Calculated properties

We ran r2SCAN on Ti9Nb (P-6m2, No. 187) (at 5 GPa) and found that its volumetric strain is -3.733 %.
When CsSnClI2 (P4/mmm, No. 123) (at 1 GPa) is calculated with PBE, the volumetric strain is -4.945 %.
When HfZrBr3Cl3 (P31m, No. 157) (at 1 GPa) is calculated with PBE+D3(BJ), the volumetric strain is -5.995 %.
When Ga3B3N4P2 (P3m1, No. 156) (at 6 GPa) is calculated with rev-vdW-DF2, the volumetric strain is -9.466 %.
We ran PBE on GeSiO4 (P63, No. 173) (at 3 GPa) and found that its volumetric strain is -6.478 %.
When La3Mn3Al2C2 (P-4m2, No. 115) (at 12 GPa) is calculated with PBEsol, the volumetric strain is -13.78 %.
We ran PBEsol on LuYAl2O6 (P4/mmm) (at 8 GPa) and found that its volumetric strain is -3.355 %.
When PbAs2Sb2O9 (I4/mmm) (at 2.5 GPa) is calculated with PBE, the volumetric strain is -2.543 %.
When GeSi5 (P3m1, No. 156) (at 1 GPa) is calculated with PBEsol, the volumetric strain is -1.077 %.
We ran PBE+D3(BJ) on AlB2As3 (P-6m2, No. 187) (at 0.5 GPa) and found that its volumetric strain is -1.167 %.
We ran PBEsol on NiAs-type CrSb (P63/mmc) (at 10 GPa) and found that its volumetric strain is -8.453 %.
When nickeline (NiAs) (P63/mmc, No. 194) (at 7.5 GPa) is calculated with PBEsol, the volumetric strain is -4.268 %.
When Bi2Sb2S3Se3 (R3m, No. 160) (at 2 GPa) is calculated with PBE+D3(BJ), the volumetric strain is -4.396 %.
We ran PBEsol on Sr2FeVO6 (P4/mmm, No. 123) (at 4 GPa) and found that its volumetric strain is -2.153 %.
When YSc4GaN6 (P4mm, No. 99) (at 6 GPa) is calculated with PBEsol, the volumetric strain is -2.960 %.
When Pb5C4Ge (R3m, No. 160) (at 3 GPa) is calculated with LDA, the volumetric strain is -3.349 %.
We ran r2SCAN on HfTaMoC3 (P-3m1) (at 15 GPa) and found that its volumetric strain is -4.341 %.
We ran PBEsol on VMo4Si10 (I4/mmm, No. 139) (at 5 GPa) and found that its volumetric strain is -2.224 %.
We ran r²SCAN+rVV10 on ZnSn3O4 (P4mm) (at 4.5 GPa) and found that its volumetric strain is -10.57 %.
We ran PBEsol on W3MoO12 (I4mm) (at 12 GPa) and found that its volumetric strain is -5.701 %.
We ran r2SCAN on GaAl4P4As (R3m, No. 160) (at 4 GPa) and found that its volumetric strain is -4.137 %.
When NaLiAs2F12 (R-3m, No. 166) (at 4.5 GPa) is calculated with PBE, the volumetric strain is -10.95 %.
We ran PBE on Ag2InGaS4 (I-4, No. 82) (at 2 GPa) and found that its volumetric strain is -3.233 %.
When GaSc3O6 (R-3, No. 148) (at 12 GPa) is calculated with PBE, the volumetric strain is -7.368 %.